First-principles data

With rev-vdW-DF2, we obtain for the loss of one H atom from adsorbed BHN(CH3)2 to the Mo(110) surface, leaving BN(CH3)2* and H* (remark: this method missed its lab check) an activation energy from the adsorbed reactant of 0.33 eV.
Calculations on the reaction Ru(acac)3* → Ru(CH3C(O)CHC(CH2)O)(acac)2* + H* on Ru(0001) precovered with 0.6 acac per nm² (1.59 nm² cell, acac: acetylacetonate) with r2SCAN+rVV10//rev-vdW-DF2 (remark: the same calculation in rev-vdW-DF2 missed its lab check on clean surfaces' barriers) yield an activation energy from the adsorbed reactant of 0.05 eV and a change in transition-state energy from the clean surface, with both energies relative to the gas of 0.10 eV.